DFT results

1. a shorted capacitor of wurtzite Al0.67Sc0.33N (0001) between Pt(111) electrodes, 8 cation planes thick, ordered alloy with zigzag chains of the rarer cation, fcc Pt strained to fit the film, abrupt single-domain model, polarized from bottom to top, with one added N atom in the layer of cation plane 5 from the bottom, one per 55 Å², neutral cell, planes counted from the interface that the polarization points away from: r2SCAN+rVV10 (remark: not checked against measurements) cation ⟨q_Bader⟩ in cation layer 1 2.23 e, cation ⟨q_Bader⟩ in cation layer 2 2.23 e, cation ⟨q_Bader⟩ in cation layer 3 2.23 e, cation ⟨q_Bader⟩ in cation layer 4 2.23 e, cation ⟨q_Bader⟩ in cation layer 5 2.23 e, cation ⟨q_Bader⟩ in cation layer 6 2.23 e
2. a shorted capacitor of polar (Pca21) Hf0.5Zr0.5O2 (001) between O-ended IrO2(100) electrodes, 8 cation planes thick, ordered alloy, rutile IrO2 strained to fit the film, abrupt single-domain model, polarization counted from cubic fluorite, with 1/2 O added for each outermost cation at its top interface, polarized toward the top interface, reached by spontaneous reversal from the opposite polarity, planes counted from the interface that the polarization points away from: r2SCAN+rVV10 (remark: not checked against measurements) cation ⟨q_Bader⟩ in cation layer 1 2.65 e, cation ⟨q_Bader⟩ in cation layer 2 2.67 e, cation ⟨q_Bader⟩ in cation layer 3 2.67 e, cation ⟨q_Bader⟩ in cation layer 4 2.67 e, cation ⟨q_Bader⟩ in cation layer 5 2.67 e, cation ⟨q_Bader⟩ in cation layer 6 2.67 e
3. wurtzite Al0.67Sc0.33N(0001) film sandwiched between two Mo(110) electrodes under short-circuit boundary conditions, 8 cation planes thick, ordered alloy with zigzag chains of the rarer cation, bcc Mo strained to fit the film, single domain, with Ga in place of all the outermost cations at its top interface, polarized away from the top interface, planes counted from the interface that the polarization points away from: r2SCAN+rVV10 (remark: not checked against measurements; an interface reacted) cation ⟨q_Bader⟩ in cation layer 1 1.29 e, cation ⟨q_Bader⟩ in cation layer 2 2.24 e, cation ⟨q_Bader⟩ in cation layer 3 2.24 e, cation ⟨q_Bader⟩ in cation layer 4 2.24 e, cation ⟨q_Bader⟩ in cation layer 5 2.24 e, cation ⟨q_Bader⟩ in cation layer 6 2.24 e
4. tetragonal P4mm PbTiO3 (001) grown on a SrO-terminated SrRuO3(001) bottom electrode and capped with an Ir(001) top electrode, in short circuit, N = 17 cation planes, TiO2 termination, cubic-perovskite SrRuO3 and fcc Ir strained into registry with the film, abrupt monodomain model, down-polarized, counting from the top interface: r2SCAN+rVV10 (remark: not checked against measurements) cation ⟨q_Bader⟩ in cation layer 1 2.21 e, cation ⟨q_Bader⟩ in cation layer 2 1.44 e, cation ⟨q_Bader⟩ in cation layer 3 2.30 e, cation ⟨q_Bader⟩ in cation layer 4 1.43 e, cation ⟨q_Bader⟩ in cation layer 5 2.30 e, cation ⟨q_Bader⟩ in cation layer 6 1.43 e
5. shorted capacitor of wurtzite Al0.67Sc0.33N (0001) on Ti-ended TiN(111) and under W(110), 8 cation planes thick, ordered alloy with zigzag chains of the rarer cation, rock-salt TiN and bcc W strained to fit the film, abrupt single-domain model, polarized toward the top interface, planes counted from the interface that the polarization points away from: r2SCAN+rVV10 (remark: not checked against measurements; the bottom electrode is strained by up to 5.6%) cation ⟨q_Bader⟩ in cation layer 1 2.14 e, cation ⟨q_Bader⟩ in cation layer 2 2.22 e, cation ⟨q_Bader⟩ in cation layer 3 2.23 e, cation ⟨q_Bader⟩ in cation layer 4 2.22 e, cation ⟨q_Bader⟩ in cation layer 5 2.22 e, cation ⟨q_Bader⟩ in cation layer 6 2.22 e
6. a shorted capacitor of polar (Pca21) HfO2 (111) between Ag(111) electrodes, 6 cation planes thick, fcc Ag strained to fit the film, abrupt single-domain model, polarization counted from cubic fluorite, planes counted from the interface that the polarization points away from: r2SCAN+rVV10 (remark: not checked against measurements; the electrode is strained by up to 7.0%; an electrode reconstructed) cation ⟨q_Bader⟩ in cation layer 1 2.61 e, cation ⟨q_Bader⟩ in cation layer 2 2.66 e, cation ⟨q_Bader⟩ in cation layer 3 2.66 e, cation ⟨q_Bader⟩ in cation layer 4 2.66 e, cation ⟨q_Bader⟩ in cation layer 5 2.66 e, cation ⟨q_Bader⟩ in cation layer 6 2.58 e
7. short-circuited W(110)/ZrO2(001)/W(110) capacitor with a polar Pca2_1 film, 8 cation planes thick, bcc W strained to fit the film, abrupt single-domain model, polarization counted from cubic fluorite, with 1/2 O removed for each outermost cation at its top interface, polarized away from the top interface, planes counted from the interface that the polarization points away from: r2SCAN+rVV10 (remark: not checked against measurements) cation ⟨q_Bader⟩ in cation layer 1 2.33 e, cation ⟨q_Bader⟩ in cation layer 2 2.67 e, cation ⟨q_Bader⟩ in cation layer 3 2.68 e, cation ⟨q_Bader⟩ in cation layer 4 2.68 e, cation ⟨q_Bader⟩ in cation layer 5 2.68 e, cation ⟨q_Bader⟩ in cation layer 6 2.68 e
8. wurtzite AlN(0001) capacitor with Ru(0001) electrodes under short-circuit boundary conditions, 8 cation planes thick, hcp Ru strained to fit the film, abrupt single-domain model, with 1/3 N added for each outermost cation at its top interface, polarized away from the top interface, planes counted from the interface that the polarization points away from: r2SCAN+rVV10 (remark: not checked against measurements) cation ⟨q_Bader⟩ in cation layer 1 2.39 e, cation ⟨q_Bader⟩ in cation layer 2 2.40 e, cation ⟨q_Bader⟩ in cation layer 3 2.40 e, cation ⟨q_Bader⟩ in cation layer 4 2.40 e, cation ⟨q_Bader⟩ in cation layer 5 2.40 e, cation ⟨q_Bader⟩ in cation layer 6 2.40 e